Q: What does DD-PBE0 on HSE06 geometries give for silicon-site aluminum (Al<sub>Si</sub>) in quartz (SiO<sub>2</sub>) in P3<sub>2</sub>21 (charge +1, spin 1, about C2 symmetry, nucleus: O with 2 Si at 1.59 to 1.64 Å, 2.55 Å from the atom with the most spin, mean of 2 alike) (remark: HSE06, which gave the structure, may spread the hole too far)?
A: The ¹⁷O isotropic hyperfine coupling constant is -1.76 MHz, the ¹⁷O dipolar hyperfine coupling T (A∥ = a<sub>iso</sub> + 2T) is -4.22 MHz, the electric quadrupole interaction constant eQV_zz/h of O-17 is -5.26 MHz and the net unpaired spin inside the atomic Voronoi polyhedron is 0.042 electrons.